Simulation summary

Task: estimate the r2SCAN ΔSCF on r2SCAN+rVV10 geometries result for a surface O atom (bonded to H and 2 Zn; 0.3 Å above the adsorbate-free surface's top heavy atom) beside intact adsorbed PH3 on hydroxylated wurtzite ZnO(0001), with 5.6 bridging OH per nm² (coverage 0.92 per nm²) (remark: its lab check passed, but had no case like this; the slab has an unscreened polarization field; a bond of the surface opens).
Answer: final-state contribution to the O 1s core-level shift relative to the substrate peak 0.94 eV

Q: What does r2SCAN ΔSCF give for the fluorine-vacancy pair (F(O)–V(Ge)) in alpha-quartz GeO₂ (charge -3, atom: O with 2 Ge at 1.75 to 1.90 Å, part of the defect) (remark: such values missed their lab check)?
A: The final-state contribution to the O 1s core-level shift relative to the perfect crystal is -0.23 eV.